First-principles data

Crystal & Case & Method & Remark & Result \\
\hline
*CH$_2$CHCHCO → *CH$_2$CCHCO + *H on the Al/Ru-terminated RuAl(110) facet & - & harmonic transition-state theory on RPBE//rev-vdW-DF2 & - & log10 of the forward rate constant in s⁻¹ (200 °C) 9.1; log10 of the forward rate constant in s⁻¹ (300 °C) 10.0; log10 of the forward rate constant in s⁻¹ (400 °C) 10.5; log10 of the backward rate constant in s⁻¹ (300 °C, per site at unit coverages) 8.8; log10 of the reaction probability per collision from the gas (300 °C) 0.0 \\
SiH$_2$OC(CF$_3$)(CHC(CF$_3$)(O))_ad → hfac_ad + SiH$_2$_ad at the iridium (100) surface & hfac: hexafluoroacetylacetonate & harmonic transition-state theory on optB88-vdW//rev-vdW-DF2 & the same calculation in rev-vdW-DF2 missed its lab check on barriers; the saddle is mainly another motion than the bond's breaking; further bonds break past the saddle & log10 of the forward rate constant in s⁻¹ (200 °C) 9.7; log10 of the forward rate constant in s⁻¹ (300 °C) 10.3; log10 of the forward rate constant in s⁻¹ (400 °C) 10.7; log10 of the backward rate constant in s⁻¹ (300 °C, per site at unit coverages) 8.1 \\
Al(C$_2$H$_5$)$_3$I* → Al(C$_2$H$_5$)$_2$I* + C$_2$H$_5$* on D0₂₃ ZrAl$_3$(110) (Al-terminated) & - & harmonic transition-state theory on RPBE//rev-vdW-DF2 & an earlier saddle may be higher; a reactant or product has no intact minimum & log10 of the forward rate constant in s⁻¹ (200 °C) 7.3; log10 of the forward rate constant in s⁻¹ (300 °C) 8.1; log10 of the forward rate constant in s⁻¹ (400 °C) 8.7 \\
reaction Mo(N(CH$_3$)$_2$)4* → Mo(CH$_3$NCH$_2$)(N(CH$_3$)$_2$)3* + H* on Mo(321) precovered with 10.8 NH per nm² & in-plane cell area 1.67 nm² & harmonic transition-state theory on RPBE//rev-vdW-DF2 & may be too fast, as any rise to the separated fragments isn't counted; the reactant is unbound in this method, so this means little & log10 of the forward rate constant in s⁻¹ (200 °C) -2.1; log10 of the forward rate constant in s⁻¹ (300 °C) 0.3; log10 of the forward rate constant in s⁻¹ (400 °C) 2.1 \\
the reaction Ru(EtCp)(dmpd)* + O* → Ru(cyclo[C(CH2CH3)CCHCHCH])(dmpd)* + OH* on Ru(10-15) precovered with 5.9 O per nm² & 1.69 nm² cell, dmpd: 2,4-dimethylpentadienyl & harmonic transition-state theory on optB88-vdW//rev-vdW-DF2 & the same calculation in rev-vdW-DF2 missed its lab check on clean surfaces' barriers; the layer rearranges into a higher form than its reference, and a lower one may exist; the barrier may be far too high, as the path may not begin at the reactant's lowest pose; the search may have missed a lower arrangement of the layer; may be too fast, as any rise to the separated fragments isn't counted & log10 of the forward rate constant in s⁻¹ (200 °C, per site at unit coverages) -6.4; log10 of the forward rate constant in s⁻¹ (300 °C, per site at unit coverages) -3.1; log10 of the forward rate constant in s⁻¹ (400 °C, per site at unit coverages) -0.8 \\
the reaction Ni(iPr-dad)2* → Ni(CH3CH(CH3)NCHCHNC(CH3)CH3)(iPr-dad)* + H* on Al/Ni-terminated NiAl(110) precovered with 21.9 Ni per nm² & 1.64 nm² cell, iPr-dad: 1,4-diisopropyl-1,4-diazabutadiene & harmonic transition-state theory on rev-vdW-DF2 & this method missed its lab check on clean surfaces' barriers; may be too fast, as any rise to the separated fragments isn't counted & log10 of the forward rate constant in s⁻¹ (200 °C) 7.5; log10 of the forward rate constant in s⁻¹ (300 °C) 8.5; log10 of the forward rate constant in s⁻¹ (400 °C) 9.2; log10 of the reaction probability per collision from the gas (300 °C) 0.0 \\
reaction H$_2$* → 2 H* on Al/Ir-terminated IrAl(110) precovered with 2.9 N(CH$_3$)$_2$ per nm² & in-plane cell area 1.02 nm² & harmonic transition-state theory on rev-vdW-DF2 & this method missed its lab check on clean surfaces' barriers; the saddle is mainly another motion than the bond's breaking & log10 of the forward rate constant in s⁻¹ (200 °C) 9.7; log10 of the forward rate constant in s⁻¹ (300 °C) 10.0; log10 of the forward rate constant in s⁻¹ (400 °C) 10.3; log10 of the backward rate constant in s⁻¹ (300 °C, per site at unit coverages) 0.1; log10 of the reaction probability per collision from the gas (300 °C, if the layer doesn't block it) -1.8 \\
the reaction Mo((CH3)3CN)2(NH3)* → Mo((CH3)3CN)2* + NH3* on Mo/N-terminated β-Mo2N(001) & - & harmonic transition-state theory on rev-vdW-DF2 & this method missed its lab check on barriers; the program warned about an electronic state & log10 of the forward rate constant in s⁻¹ (200 °C) 11.2; log10 of the forward rate constant in s⁻¹ (300 °C) 11.7; log10 of the forward rate constant in s⁻¹ (400 °C) 12.0; log10 of the backward rate constant in s⁻¹ (300 °C, per site at unit coverages) 4.9 \\
RhCl(PF3)2* → Rh(PF3)2* + Cl* on Rh(111) precovered with 5.1 C2H5/nm² & A = 1.57 nm² & harmonic transition-state theory on r2SCAN+rVV10//rev-vdW-DF2 & the same calculation in rev-vdW-DF2 missed its lab check on clean surfaces' barriers; the barrier may be too high, as the path starts above the reactants' lowest state; no saddle was found on the path; the slab's lower magnetic state isn't used; may be too fast, as any rise to the separated fragments isn't counted & log10 of the forward rate constant in s⁻¹ (200 °C) 10.2; log10 of the forward rate constant in s⁻¹ (300 °C) 10.8; log10 of the forward rate constant in s⁻¹ (400 °C) 11.2; log10 of the reaction probability per collision from the gas (300 °C, if the layer doesn't block it) 0.0 \\
TiCl$_4$* + SiI$_3$* -> TiCl$_3$* + SiClI$_3$* on Si/Ti-terminated Ti$_5$Si$_3$ (0001) & - & harmonic transition-state theory on rev-vdW-DF2 & this method missed its lab check on barriers; the program warned about an electronic state; close to its periodic image, so may depend on the cell's size; a much lower path may exist; the path's real top is probably higher; only an estimate, as no saddle converged & log10 of the forward rate constant in s⁻¹ (200 °C, per site at unit coverages) -12.0; log10 of the forward rate constant in s⁻¹ (300 °C, per site at unit coverages) -7.6; log10 of the forward rate constant in s⁻¹ (400 °C, per site at unit coverages) -4.6 \\
the reaction CH3CH(CH3)NCCH2* → CH3C(CH3)NCCH2* + H* on Ni/Si-terminated NiSi(010) (axes b < a < c) & - & harmonic transition-state theory on rev-vdW-DF2 & this method missed its lab check on barriers & log10 of the forward rate constant in s⁻¹ (200 °C) 4.3; log10 of the forward rate constant in s⁻¹ (300 °C) 5.7; log10 of the forward rate constant in s⁻¹ (400 °C) 6.7; log10 of the backward rate constant in s⁻¹ (300 °C, per site at unit coverages) 6.5; log10 of the reaction probability per collision from the gas (300 °C) 0.0 \\
the reaction CCHCH2O* → CCHCHO* + H* on Pt(111) & - & harmonic transition-state theory on rev-vdW-DF2 & this method missed its lab check on barriers & log10 of the forward rate constant in s⁻¹ (200 °C) 9.4; log10 of the forward rate constant in s⁻¹ (300 °C) 10.0; log10 of the forward rate constant in s⁻¹ (400 °C) 10.5; log10 of the backward rate constant in s⁻¹ (300 °C, per site at unit coverages) 3.2 \\